First-principles data

Calculations on Cs2MgGeTe2Se2 (space group P-421m) with DD-r2SCANH with spin-orbit coupling yield a smallest vertical gap relative to the band gap Eg, both from DD-r2SCANH of 0.00 eV. Calculations on SbTe5 (space group P2/m) with r2SCAN+rVV10 yield a net magnetization of 0.00 μ_B/atom.